[r²SCAN] Ru (ruthenium) (P6_3/mmc, No. 194), Pb on Ru's site at the coherent twin boundary on (10-11) (remark: not checked against measurements): E_seg at the tighter in-plane site of the fault, negative for binding = -0.087 eV, ΔE_seg (most favorable site near the fault, negative = segregation favored) = -0.293 eV
[r²SCAN] ZnO (zinc oxide) (P6_3mc, No. 186), N on O's site at the prismatic stacking fault on (11-20), R = 1/2[1-101], q = -1 (remark: not checked against measurements): E_seg at the site nearest the fault plane, negative for binding = 0.166 eV, ΔE_seg (most favorable site near the fault, negative = segregation favored) = -0.042 eV
[r2SCAN+rVV10 on rescaled rev-vdW-DF2 geometries] Ge in place of one Co atom 0.9 Å below the Co/Si-terminated CoSi(100) surface, Ge relaxes off the site (remark: the same calculation in rev-vdW-DF2 missed its lab check on pure metals; the slab may have a lower magnetic state): ΔE_seg (this site minus the equivalent site at 4.3 Å depth) = -3.06 eV
[r²SCAN] Au (gold) (Fm-3m, No. 225), Rh on Au's site at the intrinsic stacking fault on (111) (remark: not checked against measurements): E_seg at the site nearest the fault plane, negative for binding = 0.100 eV, ΔE_seg (most favorable site near the fault, negative = segregation favored) = 0.009 eV
[RPBE on rescaled r2SCAN geometries (VASP)] Al (aluminum) (Fm-3m, No. 225), interstitial F at the coherent twin boundary on (111) (remark: not checked against measurements): segregation energy at the lowest-energy site in the fault (negative = bound) = -0.027 eV
[r²SCAN] AlAs (aluminum arsenide) (F-43m, No. 216), Ga on Al's site at the intrinsic stacking fault on (111), defect charge of 0 (remark: not checked against measurements): E_seg at the site nearest the fault plane, negative for binding = 0.009 eV, ΔE_seg (most favorable site near the fault, negative = segregation favored) = 0.002 eV, Δγ per 1% of sites (dilute random solution estimate) = 0.2 mJ/m²
[RPBE on r2SCAN geometries] W (tungsten) (Im-3m, No. 229), Li on W's site at the top of the slip by 1/2[11-1] on (112) (remark: not checked against measurements): E_seg at the site nearest the fault plane, negative for binding = -0.563 eV
[HSE06 on r2SCAN geometries (VASP)] SiC (silicon carbide) (P6_3mc, No. 186), Ge on C's site at the stacking fault (4,1) on (0001), 4H polytype, Zhdanov stacking sequence running towards the silicon face, in the 0 charge state (remark: not checked against measurements): segregation energy at the site closest to the fault plane (relative to the bulk hexagonal site, negative if bound) = 0.015 eV, E_seg (lowest-energy site near the SF vs. bulk h site, negative = bound) = -0.012 eV